First-principles data

Calculations on an O atom (neighbours Zn at 1.94 Å (which has 4 O), Zn at 2.00 Å (5 O), Zn at 2.03 Å (5 O), In at 2.29 Å (6 O); 3.51 Å from the defect) at an O vacancy holding one H (charge -1; as H on metal; the missing O was bonded to 1 In, 1 Ga and 1 Zn; nearest metals Ga at 1.8 Å, Zn at 2.1 Å, In at 2.6 Å, Zn at 2.7 Å and Zn at 3.3 Å) in a-InGaZnO4 with r2SCAN ΔSCF (remark: not checked against measurements; a learned potential made the glass; it may ionize in a larger cell; metals trap two of the electrons, and in HSE06 such forms are almost never as stable as charge +1; includes a lasting rearrangement of the glass; without the cell's charged background, about 0.2 eV higher per unit of positive charge) yield a core-level O 1s binding-energy shift (relative to its element's mean in the defect-free film) of -1.25 eV. With DFT-r2SCAN, we obtain for interstitial C near the SiO2/4H-SiC interfaces on both polar faces (6.1 Å into the 4H-SiC from interface 2, the C face, (000-1), of 4H-SiC against SiO2, bonded to 1 C + 2 Si at charge +2, bonded to 4 Si at charge -2) (remark: one site in one model; a lower state of another sort isn't counted; the same calculation in HSE06 missed its lab check) a transition level above valence band of 4H-SiC (+2/+1) of 0.48 eV. With r2SCAN+rVV10, we obtain for a surface Mo atom (bonded to 10 Mo, and to 2 Si of the adsorbate; 0.2 Å above the adsorbate-free surface's top heavy atom) beside the adsorbed product of the step Si2H6 → SiH3* + SiH3* on clean Mo(110) (adsorbate coverage of 0.89 per nm²) (remark: the product may have lower forms) a shortest bond length Mo-Mo of 2.74 Å, a longest bond length Mo-Mo of 3.20 Å and a bond length Mo-Si (to the adsorbate) of 2.51 Å. Calculations on the A-type step on the (111) surface of cobalt disilicide (CoSi2) (structure: fluorite (C1), reconstruction: none, terrace termination: full Si-Co-Si layer, step height: one layer, vicinal surface: (335), terrace width: 11.9 Å, edge termination: third lowest in PBEsol energy at mid-range μ, least coordinated atom: Co (CN 4), Si deficiency relative to bulk and terraces: 1 per period) with RPBE on rescaled PBEsol geometries (remark: such dipoles came out smaller than the few measured ones) yield a step dipole moment per period (positive if it lowers the work function) of 0.623 D.